First-principles data

CuRh2Hf (P4/mmm) by MACE-MPA-0 (machine-learned potential) (remark: without LO-TO splitting) => highest phonon wavenumber at q = 0 (without LO–TO splitting) 210 1/cm
PO2 (C2) by rVV10 (remark: without LO-TO splitting) => highest phonon wavenumber at q = 0 (without LO–TO splitting) 842 1/cm
wolframite-type magnesium molybdate (P2/c), at p = 4 GPa by r²SCAN+D3(BJ) (remark: without LO-TO splitting) => highest phonon wavenumber at q = 0 (without LO–TO splitting) 925 1/cm
SnSSe (Pmn2_1) by rVV10 (remark: without LO-TO splitting) => highest phonon wavenumber at q = 0 (without LO–TO splitting) 291 1/cm
wolframite-type scandium tantalate, uniaxial strain ε = -2% along [100] by r²SCAN+D3(BJ) (remark: without LO-TO splitting) => highest phonon wavenumber at q = 0 (without LO–TO splitting) 844 1/cm
YGeNO2 (Imma) by DFT-r2SCAN (remark: without LO-TO splitting) => highest phonon wavenumber at q = 0 (without LO–TO splitting) 794 1/cm
CoAsO4 (C2/m), biaxially strained by -1.2% in the (100) plane by HSE06+D3(BJ) (remark: without LO-TO splitting) => highest phonon wavenumber at q = 0 (without LO–TO splitting) 747 1/cm
Al4Pt3Co (R3), at p = 4.5 GPa by DFT-r2SCAN (remark: without LO-TO splitting) => highest phonon wavenumber at q = 0 (without LO–TO splitting) 387 1/cm
Al6WMoTi4 (C2/m), uniaxial strain ε = +1.6% along [010] by DFT-PBEsol (remark: without LO-TO splitting) => highest phonon wavenumber at q = 0 (without LO–TO splitting) 366 1/cm
Al3Nb3Si2C4 (P-3m1) by DFT-HSE06 (remark: without LO-TO splitting) => highest phonon wavenumber at q = 0 (without LO–TO splitting) 730 1/cm
Ga3InP3As (R3m), biaxially strained by -1.5% in the (0001) plane by DFT-PBEsol (remark: without LO-TO splitting) => highest phonon wavenumber at q = 0 (without LO–TO splitting) 367 1/cm
BaSe2S (Cc) by PET-MAD-S 1.6+D3(BJ) (machine-learned potential) (remark: doubtful: it relaxed to a cell whose proportions differ from the given one's by over 8%; without LO-TO splitting) => highest phonon wavenumber at q = 0 (without LO–TO splitting) 341 1/cm
AlGa3P2As2 (Fmm2) by DFT-r2SCAN (remark: without LO-TO splitting) => highest phonon wavenumber at q = 0 (without LO–TO splitting) 415 1/cm
CuNiHf4 (P4/mmm) by SevenNet-0 (machine-learned potential) (remark: without LO-TO splitting) => highest phonon wavenumber at q = 0 (without LO–TO splitting) 155 1/cm
AlMo (Fd-3m) by DFT-HSE06 (remark: without LO-TO splitting) => highest phonon wavenumber at q = 0 (without LO–TO splitting) 365 1/cm
strontium thioaluminate (I422) by SG4 (remark: without LO-TO splitting) => highest phonon wavenumber at q = 0 (without LO–TO splitting) 507 1/cm
PbZn2O4 (Fd-3m) by DFT-PBEsol (remark: without LO-TO splitting) => highest phonon wavenumber at q = 0 (without LO–TO splitting) 592 1/cm
BiCa2K2As (P4mm), (001)-plane biaxial strain: +1.5%, cell clamped out of plane by DFT-r2SCAN (remark: without LO-TO splitting) => highest phonon wavenumber at q = 0 (without LO–TO splitting) 203 1/cm
RhPt5 (C2/m), +1.2% uniaxial strain along [100] by DFT-r2SCAN (remark: without LO-TO splitting) => highest phonon wavenumber at q = 0 (without LO–TO splitting) 204 1/cm
rock salt calcium telluride, biaxially strained by -2.4% in the (001) plane by DFT-PBEsol (remark: without LO-TO splitting) => highest phonon wavenumber at q = 0 (without LO–TO splitting) 190 1/cm
CaSrO4 (C2), biaxially strained by -1.5% in the (001) plane by DFT-PBEsol (remark: without LO-TO splitting) => highest phonon wavenumber at q = 0 (without LO–TO splitting) 898 1/cm
GaAl2Zn6V3 (C2/m), (001)-plane biaxial strain: -2.25%, cell clamped out of plane by PET-OMat-S (machine-learned potential) (remark: without LO-TO splitting) => highest phonon wavenumber at q = 0 (without LO–TO splitting) 364 1/cm
CuAg2Pt3 (P-3m1), uniaxial strain ε = -2% along [11-20] by PET-MAD-S 1.6 (machine-learned potential) (remark: without LO-TO splitting) => highest phonon wavenumber at q = 0 (without LO–TO splitting) 234 1/cm
TlLi2SbO4 (I-42m), cell parameters taken from Li2TlAsO4 by GAM (remark: without LO-TO splitting) => highest phonon wavenumber at q = 0 (without LO–TO splitting) 714 1/cm
Ga3NAs2 (P3m1) by DFT-PBEsol (remark: without LO-TO splitting) => highest phonon wavenumber at q = 0 (without LO–TO splitting) 566 1/cm
AlNaAsH (P6_3mc), at p = 9 GPa by PBEsol+D3(BJ)-ATM (remark: without LO-TO splitting) => highest phonon wavenumber at q = 0 (without LO–TO splitting) 1761 1/cm
MnCoNi4 (Pmm2), at 20 GPa by DFT-PBEsol (remark: without LO-TO splitting) => highest phonon wavenumber at q = 0 (without LO–TO splitting) 343 1/cm
Ti2ZrVGe2 (P-4m2), -1.5% biaxial strain in the (001) plane by DFT-HSE06 (remark: without LO-TO splitting) => highest phonon wavenumber at q = 0 (without LO–TO splitting) 359 1/cm
niobium pentoxide (C2/m), uniaxial strain ε = +0.8% along [100] by DFT-r2SCAN (remark: without LO-TO splitting) => highest phonon wavenumber at q = 0 (without LO–TO splitting) 967 1/cm [lab value: unstrained Nb2O5 (N, C2/m): highest zone-centre phonon = 995 cm⁻¹ (298 K)]
TiNb3C4 (Pm-3m), on the lattice of Nb3CrC4 by DFT-PBEsol (remark: without LO-TO splitting) => highest phonon wavenumber at q = 0 (without LO–TO splitting) 634 1/cm
AgY2NaSe4 (P2/m) by DFT-PBEsol (remark: without LO-TO splitting) => highest phonon wavenumber at q = 0 (without LO–TO splitting) 217 1/cm
HgLiFrS2 (I-4m2) by PET-MAD-S 1.6+D3(BJ) (machine-learned potential) (remark: without LO-TO splitting) => highest phonon wavenumber at q = 0 (without LO–TO splitting) 292 1/cm